First-principles data

α-cristobalite SiO2(101) surface with 4.9 single silanol groups per nm², band of the antisymmetric N-C stretch of CH2 bonded to C and N (mixed with the rock of CH3 bonded to C; 3 modes per cell) at the reacting site after the step O-H* + Hf(NEt2)4 → O-Hf(NEt2)3* + HNEt2, simulation cell of 1.6 nm² | PBEsol (remark: the product may have lower forms) | mean length of the bonds involved in the stretch: 1.459 Å
O2/SrO-terminated tetragonal SrTiO3(001) (clean), coverage 0.83 × 10¹⁴ cm⁻², molecular state | r2SCAN+rVV10 (remark: the real surface's reconstruction is left out) | net Bader charge of the adsorbate: -0.16 e | vacuum level shift upon adsorption: 0.22 eV | magnitude of the net Hirshfeld spin moment on the adsorbate: 1.80 μB
otherwise H-covered Si(110), reaction Si2H6(g) → Si2H5* + H* (dissociative adsorption) at two top atoms that face each other across a trough (bare Si and bare Si), 1.25 nm² cell | HSE06-D3(BJ)//r2SCAN+rVV10 (remark: not checked against measurements) | adsorption energy before reaction (negative if bound): -0.42 eV | reaction energy with the separated reactants as the zero of energy, to the product: -2.67 eV
B diffusion into the Co/Si-terminated CoSi2(110) surface, 1.2 B/nm², most stable site at depth ≤ 2.15 Å → most stable site at 2.15–4.3 Å depth | rev-vdW-DF2 + harmonic transition-state theory (remark: not checked against measurements; a host atom moved far off its site; a lower route may have been missed; the saddle leads to a state with a displaced host atom) | decadic logarithm of the 200 °C rate coefficient in s⁻¹: -3.6 | decadic logarithm of the 300 °C rate coefficient in s⁻¹: -0.7 | decadic logarithm of the 400 °C rate coefficient in s⁻¹: 1.3
elementary step CH2NH2* → CH2NH* + H* on the Al/Cu-terminated θ-CuAl2(101) surface | rev-vdW-DF2 (remark: this method missed its lab check) | barrier height from the adsorbed reactant to the transition state: 1.14 eV
TaN (P-6m2), vacancy-assisted Os migration, on the Ta sublattice, in a pair with one Ta vacancy | r2SCAN | Bader charge on Os in the most stable configuration: 0.55 e | m_Os, lowest-energy state: 0 μB | relaxation volume Ω_rel of the lowest-energy state: -2.9 Å³ | nearest osmium-nitrogen separation in the lowest-energy state: 1.94 Å
Ga vacancy near the interface of coherently strained Al0.25Ga0.75N on GaN(0001), 4.2 Å into the Al0.25Ga0.75N from interface 1, the Ga face, (0001), of GaN against Al0.25Ga0.75N | HSE06 (remark: one site in one model; shallow levels aren't counted; the defect moves or rebonds away from this site) | thermodynamically stable charge state for E_F at the GaN valence band maximum: 4 e | charge state with the lowest formation energy for E_F at the CBM of GaN: -3 e
Mo_i in amorphous Sc2O3, midgap Fermi level | DD-PBE0 on r2SCAN geometries (remark: not checked against measurements; a learned potential made the glass) | energetically favoured charge state: 4 e